Computed values

| Crystal | System | Functional | Remark | Shortest axis of the pseudocubic unit cell [angstrom] | Intermediate pseudocubic lattice parameter [angstrom] | Longest edge of the pseudocubic cell [angstrom] |
|---|---|---|---|---|---|---|
| monoclinic (P21/c) HfO2 with Yb on 12.5% of the cation sites and compensating vacancies on 3.12% of the O sites | stress-free, one quasi-random Hf28Yb4O62 cell | DFT (r2SCAN) | not checked against measurements | 5.167 | 5.189 | 5.327 |
| scandium-doped ZrO₂, monoclinic P21/c polymorph, 6.25% cation-site substitution, 1.56% of O sites vacant as compensation | fully relaxed Zr₃₀Sc₂O₆₃ supercell, one special quasi-random structure | r²SCAN+rVV10 | not checked against measurements | 5.140 | 5.213 | 5.302 |
| monoclinic (P21/c) HfO2 with Gd on 12.5% of the cation sites, Ti on 6.25% of the cation sites and compensating vacancies on 3.12% of the O sites | stress-free, one quasi-random Hf26Gd4Ti2O62 cell | DFT (LDA) | not checked against measurements | 5.098 | 5.170 | 5.212 |
| lanthanum and phosphorus co-doped HfO₂, monoclinic P21/c polymorph, 9.38% and 9.38% of cation sites respectively | fully relaxed Hf₂₆La₃P₃O₆₄ supercell, one special quasi-random structure | DFT (PBEsol) | not checked against measurements | 5.141 | 5.232 | 5.358 |
| tetragonal (P42/nmc) Hf0.5Zr0.5O2 with S on 6.25% of the anion sites | fully relaxed Hf₁₆Zr₁₆O₆₀S₄ supercell, one special quasi-random structure | hybrid DFT (HSE06) | not checked against measurements; the tetragonal cell is distorted, and is tetragonal only on average | 5.150 | 5.175 | 5.313 |
| tetragonal P42/nmc phase of HfO₂ with 6.25% Si on cation sites, the dopants filling neighbouring cation planes one after another, planes normal to the polar phase's b axis | variable-cell relaxation to zero stress, Hf₃₀Si₂O₆₄ supercell | DFT (r2SCAN) | not checked against measurements; the tetragonal cell is distorted, and is tetragonal only on average; the atoms moved further after the cell was relaxed, which leaves some stress | 5.037 | 5.046 | 5.174 |
| calcium-doped ZrO₂, monoclinic P21/c polymorph, 6.25% cation-site substitution, 3.12% of O sites vacant as compensation | fully relaxed Zr₃₀Ca₂O₆₂ supercell, one special quasi-random structure | DFT (PBEsol) | not checked against measurements | 5.157 | 5.191 | 5.323 |
| tetragonal (P42/nmc) Hf₀.₅Zr₀.₅O₂ co-doped with Al on 12.5% and Ti on 6.25% of the cation sites, with compensating vacancies on 3.12% of the O sites | fully relaxed Hf₁₃Zr₁₃Al₄Ti₂O₆₂ supercell, one special quasi-random structure | DFT (PBEsol) | not checked against measurements | 5.020 | 5.035 | 5.182 |
| ZrO₂, tetragonal, S.G. P42/nmc | εxx = εyy = +1% referred to the polar phase's (001) plane, this phase's own lowest-energy orientation | DFT (LDA) | not checked against measurements | 5.001 | 5.066 | 5.266 |
| In/Nb co-doped tetragonal HfO₂ (P42/nmc) with 3.12% In and 3.12% Nb on the cation sites | fully relaxed Hf₃₀InNbO₆₄ supercell, one special quasi-random structure | r²SCAN+rVV10 | not checked against measurements | 5.048 | 5.050 | 5.188 |
| magnesium-doped HfO₂, monoclinic P21/c polymorph, 3.12% cation-site substitution, 1.56% of O sites vacant as compensation | coherent with the (001) plane of the polar phase at 0% biaxial strain, in its own most stable orientation, one SQS supercell (Hf₃₁MgO₆₃) | r²SCAN+rVV10 | not checked against measurements | 5.015 | 5.223 | 5.249 |
| monoclinic (P21/c) HfO2 with Co on 9.38% of the cation sites and compensating vacancies on 4.69% of the O sites | stress-free, one quasi-random Hf29Co3O61 cell | r²SCAN+rVV10 | not checked against measurements | 5.107 | 5.121 | 5.274 |
| lanthanum-doped Hf₀.₅Zr₀.₅O₂ in the polar Pca2_1 phase, La on 6.25% of cation sites with compensating V_O on 1.56% of O sites | coherent with the (001) plane of the polar phase at +1% biaxial strain, in its own most stable orientation, one SQS supercell (Hf₁₅Zr₁₅La₂O₆₃) | r²SCAN+rVV10 | not checked against measurements | 5.045 | 5.117 | 5.334 |
| tetragonal (P42/nmc) ZrO2 with La on 6.25% of the cation sites and Mo on 3.12% of the cation sites | stress-free, one quasi-random Zr29La2MoO64 cell | DFT (PBEsol) | not checked against measurements | 5.111 | 5.111 | 5.203 |
| tetragonal (P42/nmc) HfO2 with In on 6.25% of the cation sites and compensating vacancies on 1.56% of the O sites | clamped to the polar phase's (111) plane at +2% biaxial strain, in its own lowest orientation, one quasi-random Hf30In2O63 cell | DFT (LDA) | not checked against measurements; the tetragonal cell is distorted, and is tetragonal only on average | 5.039 | 5.059 | 5.159 |
| antipolar o-Hf₀.₅Zr₀.₅O₂ (Pbca) with Si substituted at 6.25% of the cation sites | coherent with the (001) plane of the polar phase at -3% biaxial strain, in its own most stable orientation, one SQS supercell (Hf₁₅Zr₁₅Si₂O₆₄) | DFT (r2SCAN) | not checked against measurements | 4.883 | 5.160 | 5.232 |
| antipolar orthorhombic (Pbca) Hf0.5Zr0.5O2 with Sc on 6.25% of the cation sites, compensating vacancies on 1.56% of the O sites and uncompensated vacancies on 3.12% of the O sites | stress-free, one quasi-random Hf15Zr15Sc2O61 cell | DFT (LDA) | not checked against measurements | 4.973 | 5.000 | 5.183 |
| t-ZrO₂:Cd (P42/nmc) with 3.12% Cd on the cation sublattice and 1.56% charge-compensating V_O on the O sublattice | fully relaxed Zr₃₁CdO₆₃ supercell, one special quasi-random structure | r²SCAN+rVV10 | not checked against measurements | 5.089 | 5.089 | 5.194 |
| t-Hf₀.₅Zr₀.₅O₂:Zn (P42/nmc) with 3.12% Zn on the cation sublattice and 1.56% charge-compensating V_O on the O sublattice | coherent with the (001) plane of the polar phase at +2% biaxial strain, in its own most stable orientation, one SQS supercell (Zr₁₆Hf₁₅ZnO₆₃) | DFT (PBEsol) | not checked against measurements; the tetragonal cell is distorted, and is tetragonal only on average | 5.058 | 5.133 | 5.341 |
| HfO₂, orthorhombic Pbca, antipolar, V_O site fraction 4.69%, uncompensated | variable-cell relaxation to zero stress, Hf₃₂O₆₁ supercell | DFT (LDA) | not checked against measurements | 4.943 | 4.967 | 5.181 |
| monoclinic (P21/c) Hf0.5Zr0.5O2 with Ti on 3.12% of the cation sites | stress-free, one quasi-random Zr16Hf15TiO64 cell | DFT (r2SCAN) | not checked against measurements | 5.124 | 5.195 | 5.308 |
| aluminum-doped Hf₀.₅Zr₀.₅O₂, antipolar orthorhombic phase (Pbca), 6.25% of cation sites doped, 1.56% of oxygen sites vacant as compensation | coherent with the (111) plane of the polar phase at -1% biaxial strain, in its own most stable orientation, one SQS supercell (Hf₁₅Zr₁₅Al₂O₆₃) | DFT (r2SCAN) | not checked against measurements | 4.993 | 5.045 | 5.212 |
| polar orthorhombic (Pca21) ZrO2 with Sc on 6.25% of the cation sites and compensating vacancies on 1.56% of the O sites | clamped to the polar phase's (111) plane at -3% biaxial strain, in its own lowest orientation, one quasi-random Zr30Sc2O63 cell | DFT (r2SCAN) | not checked against measurements | 5.027 | 5.063 | 5.205 |
| antipolar o-Hf₀.₅Zr₀.₅O₂ (Pbca) with Sn substituted at 37.5% of the cation sites | fully relaxed Sn₁₂Hf₁₀Zr₁₀O₆₄ supercell, one special quasi-random structure | DFT (PBEsol) | not checked against measurements | 5.011 | 5.067 | 5.221 |
| yttrium and tantalum co-doped Hf₀.₅Zr₀.₅O₂, monoclinic P21/c polymorph, 6.25% and 6.25% of cation sites respectively | coherent with the (001) plane of the polar phase at -2% biaxial strain, in its own most stable orientation, one SQS supercell (Hf₁₄Zr₁₄Y₂Ta₂O₆₄) | DFT (LDA) | not checked against measurements | 4.907 | 5.098 | 5.316 |
| beryllium-doped ZrO₂, monoclinic P21/c polymorph, 3.12% cation-site substitution, 1.56% of O sites vacant as compensation | coherent with the (001) plane of the polar phase at 0% biaxial strain, in its own most stable orientation, one SQS supercell (Zr₃₁BeO₆₃) | r²SCAN+rVV10 | not checked against measurements | 5.077 | 5.270 | 5.278 |
| vacancy-compensated N-doped Hf₀.₅Zr₀.₅O₂ (monoclinic, P21/c) with 6.25% N on anion sites and 3.12% vacancies on O sites | fully relaxed Hf₁₆Zr₁₆O₅₈N₄ supercell, one special quasi-random structure | hybrid DFT (HSE06) | not checked against measurements | 5.155 | 5.186 | 5.317 |
| scandium and tantalum co-doped Hf₀.₅Zr₀.₅O₂, monoclinic P21/c polymorph, 3.12% and 3.12% of cation sites respectively | fully relaxed Hf₁₅Zr₁₅ScTaO₆₄ supercell, one special quasi-random structure | hybrid DFT (HSE06) | not checked against measurements | 5.132 | 5.178 | 5.307 |
| Y,Sc-codoped m-Hf₀.₅Zr₀.₅O₂ (P21/c), 6.25% Y and 6.25% Sc per cation site, compensating V_O on 3.12% of O sites | fully relaxed Hf₁₄Zr₁₄Y₂Sc₂O₆₂ supercell, one special quasi-random structure | DFT (PBEsol) | not checked against measurements | 5.158 | 5.183 | 5.312 |
| titanium-doped tetragonal-phase ZrO₂ (P42/nmc), doping level 9.38% of cation sites | fully relaxed Zr₂₉Ti₃O₆₄ supercell, one special quasi-random structure | DFT (r2SCAN) | not checked against measurements | 5.071 | 5.081 | 5.246 |
| antipolar Pbca phase of HfO₂ with 3.12% of the cations replaced by La, another 3.12% by Sc and 1.56% of the O atoms removed for charge compensation | fully relaxed Hf₃₀LaScO₆₃ supercell, one special quasi-random structure | DFT (PBEsol) | not checked against measurements | 4.998 | 5.070 | 5.228 |
| antipolar Pbca phase of ZrO₂ with 3.12% of the cations replaced by Al, another 3.12% by Ga and 1.56% of the O atoms removed for charge compensation | fully relaxed Zr₃₀AlGaO₆₃ supercell, one special quasi-random structure | r²SCAN+rVV10 | not checked against measurements | 5.021 | 5.079 | 5.234 |